r2SCAN meta-GGA run on W₃TiSi₂ in P3₂12 finished: magnetic moment = 0.00 μB per atom
r2SCAN+rVV10 run on ScGa2CrSe6 in P3m1 (remark: the magnetic order is undecided) finished: magnetic moment = 0.30 μB per atom
r2SCAN meta-GGA run on K₄Ti₅C₁₀N₂₀ in C2/m (remark: the magnetic order is undecided) finished: magnetic moment = 0.10 μB per atom
r2SCAN meta-GGA run on Mo₆NiS₈ in P1̄ finished: magnetic moment = 0.00 μB per atom
r2SCAN+U run on ScMnO₃ in P1̄ finished: magnetic moment = 0.00 μB per atom
r2SCAN meta-GGA run on IrMn₃ in P6₃/mmc finished: magnetic moment = 1.00 μB per atom
r2SCAN+rVV10 run on La₂S₅ in P4₂/mnm finished: magnetic moment = 0.00 μB per atom
r2SCAN+rVV10 run on Cu2ZnFeAl3Te8 in Cmm2 finished: magnetic moment = 0.00 μB per atom
r2SCAN+rVV10 run on As2Te3 in P21/c finished: magnetic moment = 0.00 μB per atom
r2SCAN+rVV10 run on LaSi₃As₅ in Cmcm finished: magnetic moment = 0.00 μB per atom
r2SCAN meta-GGA run on RuWHf in P4mm finished: magnetic moment = 0.00 μB per atom
r2SCAN+U run on Fe₆Ni₃TeO₁₅ in R3c finished: magnetic moment = 0.00 μB per atom
r2SCAN+rVV10 run on SnFeNiMgSe₄ in Pmmm finished: magnetic moment = 0.07 μB per atom
r2SCAN meta-GGA run on Li₅N in P6/mmm finished: magnetic moment = 0.00 μB per atom
r2SCAN meta-GGA run on ReFeNi2 in Pmma finished: magnetic moment = 0.00 μB per atom
r2SCANh run on BaTiS3 in Cmc21 finished: magnetic moment = 0.00 μB per atom
r2SCAN meta-GGA run on Be₂MgS₃ in Cc finished: magnetic moment = 0.00 μB per atom
r2SCAN+rVV10 run on nickel selenide (NiSe) in P4/nmm finished: magnetic moment = 0.00 μB per atom
r2SCAN+rVV10 run on Sn₄LaCsS₁₀ in P1̄ finished: magnetic moment = 0.00 μB per atom
r2SCAN+rVV10 run on PdV₃Sb₃ in C2/m finished: magnetic moment = 0.15 μB per atom
HSE06+D3 run on ScAsF₈ in P1̄ finished: magnetic moment = 0.00 μB per atom
r2SCAN+U+rVV10 run on iron antimonate (FeSbO₄) in I4₁md finished: magnetic moment = 0.00 μB per atom
HSE06 hybrid DFT run on MgCd2ZnSi4As8 in P-4 finished: magnetic moment = 0.00 μB per atom
r2SCAN+rVV10 run on Ta₂MnMgSe₆ in P3 (remark: the magnetic order is undecided) finished: magnetic moment = 0.05 μB per atom